DFT results

Formula  Case  Method  Remark  Result
m-hafnia  S_O-W_Hf complex, charge -1, spin 3/2, on the O site with 3 Hf at a mean 2.08 Å, about C1 symmetry, nucleus: W with 5 O at 2.02 to 2.20 Å and 1 S at 2.29 Å, part of the defect and with the most spin  DD-PBE0 on HSE06 geometries  transition-metal guests' couplings missed their lab check; the orbital term is left out, and may be large; the isotropic part lacks core polarization  axial part b of the tungsten-183 hyperfine interaction (A∥ = a_iso + 2b) 1.59 MHz
CH2C(O)CCO adsorbed on O-precovered Ir(211) with 3.7 O atoms per nm²  1.09 nm² cell  RPBE//rev-vdW-DF2  the same calculation in rev-vdW-DF2 missed its lab check on clean surfaces  formation energy E_f with respect to gaseous CH4, H2O and H2 7.50 eV; weakening of adsorption relative to the clean surface (positive if weaker) 1.09 eV
amorphous Ga-Zn oxide (Ga:Zn = 1:1)  Zn atom (bonded to 3 O and 1 H; to 4 O without the defect; 1.84 Å from the defect) at an O vacancy holding one H (charge +1; as H on metal; the missing O was bonded to 2 Ga and 1 Zn; nearest metals Ga at 1.8 Å, Zn at 2.0 Å, Ga at 3.1 Å, Ga at 3.5 Å and Zn at 3.6 Å)  LAK on r2SCAN geometries  such values missed their lab check; a learned potential made the glass  ⁶⁷Zn NQCC (C_Q) 22.8 MHz
amorphous mixed oxide of indium, gallium and zinc in the atomic proportions 1:3:6  O atom (bonded to 1 Ga and 3 Zn; 3.11 Å from the defect) at interstitial H (charge -1; as H on metal; nearest metals Zn at 1.7 Å, Zn at 1.9 Å, Zn at 2.0 Å, Zn at 3.1 Å and Zn at 3.4 Å)  r2SCAN  not checked against measurements; a learned potential made the glass; usually not the lowest form at this charge; includes a lasting rearrangement of the glass; without the cell's charged background, about 0.2 eV higher per unit of positive charge; with the core hole its sign may differ  initial-state oxygen 1s core-electron binding energy minus its mean value in the film without defects -0.02 eV; initial-state chemical shift of the O 1s XPS binding energy from the same atom's defect-free value 0.00 eV
H-covered AlN(0001)  neutral Y atom on Al's site, H on three top atoms in four, 1.00 nm² cell  r2SCAN+rVV10  includes a rearrangement of the surface  mean length of the Y atom's bonds to the host (in the top atomic layer (a covered site)) 2.31 Å; mean length of the Y atom's bonds to the host (in the top atomic layer (a threefold site)) 2.29 Å; mean length of the Y atom's bonds to the host (in the third atomic layer) 2.21 Å; mean length of the Y atom's bonds to the host (in the fifth atomic layer) 2.19 Å
Ga at the coincidence interface of Mo(110) with Ti-terminated TiN(111)  one solute atom per 0.98 nm², matched at 14:13 surface cells, rotated by 0.8°, TiN strained by 0.2% and -2.7%  r2SCAN  this method missed its lab check; an idealized interface, with no sites tried inside the TiN  free-surface minus interface segregation energy per solute atom (Rice-Wang, negative = embrittling), with the solute on the Mo fracture surface -0.81 eV; ΔW_sep (solute on the Mo fracture surface) -0.13 J m⁻²
Al2O3-covered GaN(0001)  O vacancy with added H (charge +3; 2.7 Å into the amorphous Al2O3 from the interface at the Ga face (0001) of GaN; nearest its centre are H at 0.0 Å, O at 1.0 Å and Al at 2.3 Å) in a stack  PBEsol on HSE06 geometries  atoms' shifts narrowly missed their lab check; one small model of the interface; the glass has partly ordered; includes a wider rearrangement of the stack; atoms move off their sites; the passivant doesn't stay bonded at the defect  defect-induced ΔE_B(O 1s) (initial state, one atom 2.7 Å from the defect center, higher of 2 distinct values there) 1.15 eV; change in O 1s binding energy on introducing the defect (initial-state model, single atom, lower in value of 2 kinds of site 2.9 Å from the defect centre) 1.18 eV; defect-induced ΔE_B(O 1s) (initial state, one atom 2.9 Å from the defect center, higher of 2 distinct values there) 1.56 eV; change in initial-state Al 2p binding energy caused by the defect at one atom 2.9 Å from its centre 1.10 eV; change in initial-state Al 2p binding energy caused by the defect at one atom 3.0 Å from its centre 0.97 eV; defect-induced Al 2p BE shift without final-state effects (mean of 2 atoms 3.2 Å from the defect center, lower signed value of the 2 site types there) 0.81 eV
β-ZrF4(-111) slab  reaction Zr(HCOO)4* → Zr vacancy + Zr(HCOO)4(g) at a top Zr atom (originally bonded to 6 F), 1.80 nm² cell  HSE06-D3(BJ)//r2SCAN+rVV10  not checked against measurements; a state may be metastable  desorption energy (E_des) of the etch product 3.15 eV
hydroxylated m-ZrO2(-111) at a bridging OH coverage of 4.5 nm⁻²  surface Zr atom (bonded to 6 O, and to N of the adsorbate; 1.1 Å below the adsorbate-free surface's top heavy atom) beside intact adsorbed Hf(NMe2)4, coverage 0.75 per nm²  r2SCAN on r2SCAN+rVV10 geometries  a bond of the surface opens  Q_Bader of Zr (ground state) 2.66 e; Bader charge on Zr in the core-hole state, including the charge of the hole 2.66 e
clean α-Al2O3(0001) surface  O atom (bonded to W, and to Al of the surface) of intact adsorbed WOCl4, coverage 0.73 per nm²  r2SCAN ΔSCF on r2SCAN+rVV10 geometries  not checked against measurements; partly dissociated, with a bond stretched by over 18%; at best metastable, as a reacted form is lower; a bond of the surface opens; less sure, as electrons probably drifted into a level that the hole pulls down  O 1s core-level shift (CLS) from the line of O bound to W in gas-phase WOCl4 -1.34 eV; final-state contribution to the O 1s core-level shift relative to O bonded to W in gas-phase WOCl4 -0.98 eV
substitutional chlorine impurity (Cl_O) in amorphous In-Ga-Zn-O of composition In:Ga:Zn = 2:1:1  at an O site originally bonded to Ga at 1.83 Å, Ga at 1.84 Å, Zn at 2.03 Å  HISS  a learned potential made the glass; not checked against measurements; one site in one model; one of its charges may have a lower form  E_c − ε(−1/+1) -0.67 eV
intermediate of the aqueous HF reaction breaking the Si-N linkage in the SiN_x cluster model Si(OH)3-NH2  no further explicit waters, etchant at 1 mol/L, associative path; at this point: adduct  B3LYP-D4/C-PCM  -  r(Si–N_leaving) 1.953 Å; length of the new Si-F bond 1.711 Å; bond angle between the newly attached and departing groups 180 °
the aqueous cleavage of the Zn-O bond of Zn(OH)(H2O)2-OGa(OH)2(H2O) (a cluster model of an oxide of In, Ga, Zn or Sn, such as IGZO or ITO) by HF  3 further explicit waters, etchant at 1 mol/L, a path on which the metal first binds the new group  LC-ωPBE-D3(BJ)/SMD//B3LYP-D4  this method missed its lab check; the metal has fewer neighbors than in many solids, so may react far more easily than its film; the metal may hold too few waters; ωB97M-V's barriers on metals are below measured ones; forms with a further bridge, which can be much lower, were left out  ΔG‡(25 °C, largest rise from reactants or any earlier minimum) 33.9 kJ/mol; log10 k (Eyring, per bond, k in s⁻¹, 25 °C, 1 M etchant) 6.9
bare Ru(0001)  one impact of a neutral 25 eV O atom, incident along the normal, aimed at a point 0.1 Å from the highest Ru atom, on a line that passes 0.10 Å from Ru at the top and 1.48 Å from Ru 2.0 Å below the top, slab at 0 K, depths below the host's highest atom, negative above it  r2SCAN molecular dynamics  the pseudopotentials make the closest collision's repulsion too high; one trajectory, not a mean  projectile kinetic energy E_k at time 0.5 fs 24.78 eV; projectile kinetic energy E_k at time 4.1 fs 26.65 eV; projectile kinetic energy E_k at time 7.6 fs 29.02 eV; projectile kinetic energy E_k at time 11.9 fs 4.26 eV; projectile kinetic energy E_k at time 12.5 fs 0.50 eV; projectile kinetic energy E_k at time 17.8 fs 17.31 eV
zinc-blende gallium(III) phosphide  Si_Ga-V_Ga complex, charge -1, spin 1/2, about C1 symmetry, nucleus: P with 3 Ga at 2.32 to 2.34 Å, 3.6 Å from the atom with the most spin  HSE06  the isotropic part lacks core polarization  ³¹P isotropic hyperfine interaction a_iso 149 MHz; ³¹P anisotropic hyperfine coupling constant b (A∥ = a + 2b) 21.5 MHz
gas-phase dissociation Co(CO)2(NO)(NMe3) → Co(CO)2(NMe3) + NO  -  B2GP-PLYP-D3(BJ)//ωB97X-D3(BJ)  not checked against measurements; spin-contaminated  bond dissociation energy (BDE) at 0 K 2.21 eV